H2O2 adsorbed on bare NiSi(010), in the setting Pnma, whose b is the shortest axis, coverage 0.89 per nm², intact by r2SCAN+rVV10 (remark: the thin slab distorts; the surface is metastable, as it has a lower form; at best metastable, as a reacted form is lower in r2SCAN+rVV10) → slab deformation energy 0.04 eV, adsorbate contribution to the deformation energy 0.11 eV, adsorbate-slab interaction energy, excluding deformation energies -1.09 eV, nonlocal correlation contribution to the adsorption energy (dispersion) -0.19 eV, ΔE_ZPE on adsorption -0.02 eV, highest normal-mode wavenumber of the adsorbate in the harmonic approximation 3188 cm^-1
gaseous Mo(iPrCp)2H, name: hydridobis(isopropylcyclopentadienyl)molybdenum by ωB97M-V//ωB97X-D3(BJ) (remark: not checked against measurements) → vertical ionization potential 5.92 eV, E(neutral) − E(anion) with both at the neutral equilibrium geometry 0.52 eV, adiabatic electron affinity (AEA) 0.69 eV, anion vertical electron detachment energy (VEDE) 0.76 eV